DFT results

Crystal; System; Method; d_min(W–O_ligand) [Å]; Longest bond length from W to the ligand's O [Å]; Bond distance between tungsten and the oxo oxygen [Å]
[WO(O2)3]²⁻(aq); "roughly pentagonal bipyramidal, singlet, ligand bound by 6 O; ligand, in any protonation state: peroxide"; B3LYP-D4/C-PCM with no outer waters; 1.954; 2.045; 1.749